crystal; space group; functional; result
Na2CaTa2Nb2O8; P2/m; r2SCAN; formation enthalpy -2.66 eV per atom
Zn2BeO3; Cmc2_1; G₀W₀@r²SCAN (with r²SCAN's spin-orbit coupling added); "computed minimum direct band gap (G0W0+SOC) 4.66 eV; computed G0W0+SOC direct–fundamental gap difference 0.00 eV"